At the optPBE-vdW level, germanium carbide (Ama2, No. 40) shows a density of states within about 0.4 eV of the Fermi level of 0.238 states/eV per atom.